Computed values

We ran DFT-r2SCAN on an O₂Si-back-bonded Si dangling bond near the SiO$_2$/Si(001) interface of model 2 (0.9 Å into the amorphous SiO2 from interface 1, total charge +1, reaction: Si-H → bare Si + H on a nearby anion) (remark: one path at one site in one model; the same calculation in HSE06 missed its lab check) and found that its energy of the transition state relative to the neutral passivated site alone and a hole at the valence edge of Si is 2.66 eV and its energy of the final state relative to the neutral passivated site alone and a hole at the valence edge of Si is 2.58 eV.